PdNi3 (R-3m), (10-10) surface, 5.9 Å film / SOGGA / magnetic moment per atom 0.6 μB/atom